DFT results

According to r2SCAN+rVV10, CaAgScTe3 (Cmcm) has a CBM effective mass of 0.77 m_0.
At the r2SCAN+U level, NaCeMnWO6 (R3m) shows an ab-plane effective electron mass of 4.8 m_0 and an effective electron mass in the c direction of 10 m_0.
At the r2SCAN+rVV10 level, C6H22Cl4N2Sn (P-1) shows a pressure coefficient of the band gap dE_g/dP of 75.9 meV/GPa, a calculated band-gap deformation potential dE_g/d ln V of -1.06 eV, a calculated slope of the minimum direct gap vs. ln(V/V0) of -1.11 eV and a bulk modulus of 13.9 GPa.
At the r2SCAN meta-GGA level, Ag5BiSe4 (Immm) shows an energy above the hull (EAH) of 65 meV/atom, a cohesive energy Ec of 2.82 eV atom⁻¹, a volumetric mass density of 7.31 g/cc and a formation enthalpy with spin-orbit coupling of -0.117 eV atom⁻¹.
At the r2SCAN meta-GGA level, Mg2ZrPt9 (P4/mmm) shows a shortest Mg–Pt distance of 2.76 Å, a nearest-neighbour Pt–Pt distance of 2.78 Å and a shortest Zr–Pt distance of 2.80 Å.
According to r2SCAN meta-GGA, Y3CuSnSe7 (P63) has a pressure coefficient of the band gap dE_g/dP of 26.5 meV/GPa, a calculated band-gap deformation potential dE_g/d ln V of -1.41 eV, a calculated slope of the minimum direct gap vs. ln(V/V0) of -1.42 eV and a bulk modulus of 53.2 GPa.
At the r2SCAN meta-GGA level, Ac2InSbO7 (Imma) shows an electron occupation of the 5s subshell per indium atom of 0.5, an indium 5s band centre (filled states only, valence band top at zero) of -4.36 eV, an electron occupation of the 5p subshell per indium atom of 0.7, an indium 5p band centre (filled states only, valence band top at zero) of -2.71 eV, an electron occupation of the 6d subshell per actinium atom of 1.0 and an actinium 6d band centre (filled states only, valence band top at zero) of -2.38 eV.
According to r2SCAN+rVV10, LiAsF6·3H2O (P63mc) has a m*_DOS (electrons) of 0.96 m_0, an effective density of states in the conduction band at 300 K of 2.4e+19 cm^-3, an energy difference between the first and second conduction bands of 0.80 eV, a mh of 3.5 m_0, a density-of-states mass md* for holes of 9.5 m_0 and a Nv at 300 K of 7.4e+20 cm^-3.
According to r2SCAN meta-GGA, CaMg6Ga (Amm2) has an ε″ (interband, 0.5 eV) of 168, an ε″ (interband, 0.75 eV) of 99, an ε″ (interband, 1 eV) of 69, an ε″ (interband, 1.25 eV) of 48, an ε″ (interband, 1.5 eV) of 29 and an ε″ (interband, 2 eV) of 13.
According to r2SCAN meta-GGA, TiNbInC (P-6m2) has an absorptive part ε2 of the interband dielectric function averaged from 800 to 2500 nm of 34.
According to r2SCAN meta-GGA, ScHfInGa (P4mm) has an electron occupation of the 5p subshell per indium atom of 2.3, a centroid of the occupied In 5p PDOS (EF = 0) of -2.93 eV, an electron occupation of the 4s subshell per gallium atom of 1.1, a centroid of the occupied Ga 4s PDOS (EF = 0) of -6.72 eV, an electron occupation of the 4p subshell per gallium atom of 2.3 and a centroid of the occupied Ga 4p PDOS (EF = 0) of -2.80 eV.
At the r2SCAN meta-GGA level, tolovkite (IrSbS) (P213) shows an absolute value of eQV_zz/h at the sulfur nucleus of 3.22 MHz and a highest-frequency S NQR line of 1.61 MHz.
According to r2SCAN meta-GGA, ordered Ba0.5Sr0.5ZnIn (P-3m1) has an EFG tensor eigenvalue Vzz for Ba of -3.48 ×10²¹ V/m², an electric field gradient asymmetry η at the barium nucleus of 0.00, an absolute value of eQV_zz/h at the barium nucleus of 19.9 MHz, a highest-frequency Ba NQR line of 9.93 MHz, an EFG tensor eigenvalue Vzz for Sr of 3.10 ×10²¹ V/m² and an electric field gradient asymmetry η at the strontium nucleus of 0.00.
According to r2SCAN+rVV10, Sn4SiSe6 (Cc) has a volume per atom of 30.2 Å³ per atom.
At the r2SCAN+rVV10 level, C15H15N3OS (P-1) shows a formation energy from the elements of -0.07 eV atom⁻¹.
At the r2SCAN meta-GGA level, Ti6Ni16Si7 (Fm-3m) shows a ħω_p of 1.86 eV, an rms electron group velocity at EF of 1.67 ×10⁵ m/s and a bulk resistivity × electron mean free path of 26.0 ×10⁻¹⁶ Ω m².
According to r2SCAN meta-GGA, NiCuAuZn (Pmmm) has an ε″ (interband, 0.5 eV) of 36, an ε″ (interband, 0.75 eV) of 40, an ε″ (interband, 1 eV) of 38, an ε″ (interband, 1.25 eV) of 32, an ε″ (interband, 1.5 eV) of 26 and an ε″ (interband, 2 eV) of 23.
At the r2SCAN+U level, LiFePuO6 (P42nm) shows a formation energy from the elements of -1.89 eV atom⁻¹.
At the r2SCAN meta-GGA level, Pd(BF4)F (P4/n) shows a C11 of 98.0 GPa, a C12 of -13.2 GPa, a C13 of 5.8 GPa, a C33 of 182 GPa, a C44 of 8.0 GPa and a C66 of 10.1 GPa.
According to r2SCAN meta-GGA, PrP5 (P21/m) has a valence-band hole effective mass at an angle of 15° to a of 0.39 m_0, a hole effective mass along [010] of 0.72 m_0 and a hole effective mass at 15° from the c* axis of 2.5 m_0.
At the r2SCAN+U+rVV10 level, CrVO2Br2 (Pmm2) shows a calculated electronic band gap of 0.94 eV.
At the r2SCAN meta-GGA level, BaPd3Rh4O12 (Im-3) shows a volume per atom of 11.0 Å³ per atom.
At the r2SCAN meta-GGA level, Ta2VCo9 (P4/mmm) shows a net magnetization of 0.46 T and a Fermi-level spin polarization of -90 %.
According to r2SCAN + SOC, SrSn2Se4 (Pnma) has a valence-band spin-splitting energy of 0.00 meV, a spin-splitting parameter α of the valence band of 0.00 eV Å, a CB spin splitting of 0.00 meV and a conduction-band spin-splitting coefficient α of 0.00 eV Å.
At the r2SCAN+rVV10 level, Tl2RaBr8 (C2/m) shows a CBM effective mass of 0.41 m_0.
According to r2SCAN meta-GGA, ordered HfPdCuIn0.5Al0.5 (P-4m2) has a partial DOS of Hf 5d states at EF per eV and Hf atom of 0.75, a partial DOS of Pd 4d states at EF per eV and Pd atom of 0.17, a partial DOS of Cu 3d states at EF per eV and Cu atom of 0.13, a partial DOS of In 5s states at EF per eV and In atom of 0.015, a partial DOS of In 5p states at EF per eV and In atom of 0.21 and a partial DOS of Al 3p states at EF per eV and Al atom of 0.29.
At the r2SCAN+rVV10 level, NbOBr2 (C2) shows a C44 of 23.4 GPa, a C55 of 18.4 GPa, a C66 of 12.8 GPa, a C15 of -4.0 GPa, a C25 of -0.8 GPa and a C35 of -15.5 GPa.
According to r2SCAN meta-GGA, Nb7Au (P4/mmm) has a volume per atom of 17.9 Å³ per atom.
According to r2SCAN+rVV10, Li2PtBr6 (P-31m) has a splitting of the top two valence bands of 0.04 eV.
At the r2SCAN shifted to the HSE06 gap level, KLiPO3F·H2O (P21/c) shows a direct absorption edge (α = 1 μm⁻¹) of 7.98 eV, a calculated absorption onset relative to the band gap of 0.98 eV, a direct absorption edge (α = 10 μm⁻¹) of 8.94 eV, a direct absorption coefficient at 589 nm of 0.00 per μm and a maximum theoretical PV efficiency for a 0.5-micrometer-thick absorber (direct absorption only) of 0.0 %.
According to r2SCAN meta-GGA, MgHfN2 (Pnma) has an energy above the hull (EAH) of 49 meV/atom, a cohesive energy Ec of 6.04 eV atom⁻¹, a volumetric mass density of 7.38 g/cc and a formation enthalpy with spin-orbit coupling of -1.630 eV atom⁻¹.
According to r2SCAN+rVV10, ordered SnTe0.25Se0.75 (Pm) has a volume per atom of 28.6 Å³ per atom.